Calculated properties

| Compound | Space group | System | Functional | Closest In···In contact [angstrom] | Shortest In–W distance [angstrom] | Closest W···W contact [angstrom] |
|---|---|---|---|---|---|---|
| tungsten | Im-3m, No. 229 | randomly distributed In_W substitutional defects, concentration of 12.0 per 100 host sites | PBEsol | 2.78 | 2.73 | 2.54 |